- trigonal MgAlNbWN4 (P3m1, #156): DFT (r2SCAN) shear modulus μ 162 GPa, E-modulus 402 GPa
- orthorhombic IrO(AsO4) (Pnna, #52): r2SCAN+rVV10 site magnetic moment (max.) 0.63 μ_B, net magnetization 0.03 T, energy of the lowest non-ferromagnetic order relative to the ferromagnetic state -6 meV per magnetic atom
- orthorhombic Ba2Mg3O5 (Pmmn, #59): r2SCAN+rVV10 theoretical density 5.13 g/cm^3, E_compound − E_competing phases 41 meV atom⁻¹, crystal binding energy relative to isolated atoms 5.32 eV atom⁻¹
- hexagonal ZrSnGe2 (P63/mmc, #194): DFT (r2SCAN) mean atomic volume 23.8 A^3/atom
- tetragonal Pt3HgCd2 (P4/nmm, #129): DFT (r2SCAN) formation energy -0.24 eV atom⁻¹
- orthorhombic BaZn6 (Cmmm, #65): the learned potential PET-MAD, at its own relaxed structure and not DFT's volume V after geometry optimisation with a machine-learned force field 19.31 A^3/atom, ML-potential energy of formation for structures optimised with the same potential -0.190 eV atom⁻¹, MLIP energy above competing phases (MLIP-relaxed structures) 72 meV atom⁻¹
- monoclinic Nb2Cu2B (Pm, #6): DFT (r2SCAN) net spin moment 0.00 μB per atom
- zinc blende LiBr: the relaxation of a second structure type (r2SCAN+rVV10) ΔE_g (DFT, original phase → rock salt) 0.31 eV, volume change on transformation to the rock-salt structure -17.8 %
- monoclinic MgSc2TaS6 (Pm, #6): r2SCAN+rVV10 formation energy -1.70 eV atom⁻¹
- orthorhombic AlGe2N3 (Pnma, #62): DFT (r2SCAN) calculated bandgap 0.59 eV
- MoAlB MAB phase (Cmcm, #63), (010)-oriented surface: DFT (r2SCAN) surface energy γ 1.96 J/m2
- CuSiF6·4H2O (P21/c): r2SCAN+U+rVV10 shear modulus μ 20 GPa, E-modulus 49 GPa
- orthorhombic LaHfNbO5 (Pca21, #29): r2SCAN+rVV10 mean atomic volume 13.5 A^3/atom
- tetragonal BeP2 (I41/amd, #141): DFT (r2SCAN) formation energy -0.34 eV atom⁻¹
- orthorhombic ThC (Cmcm, #63), (023)-oriented surface: DFT (r2SCAN) surface energy γ 1.09 J/m2
- orthorhombic CrP (Pnma, #62): r2SCAN+rVV10 theoretical density 5.02 g/cm^3, crystal binding energy relative to isolated atoms 4.23 eV atom⁻¹, density of states at the Fermi level 0.188 per eV per atom [experiment: density 5.46 g/cm³ (MnP type, powder, direct density measurement)]